Calculated properties

Q: What does rev-vdW-DF2 give for the band of the Si-H stretch of SiH bonded to three Si (4 modes per cell) at the reacting site before the step Si-H* + MoO2Cl2 → Si-MoO2Cl* + HCl on H-terminated Si(111) (one H per surface Si atom) (1.2 nm² cell)?
A: The mean length of the stretching bonds is 1.508 Å.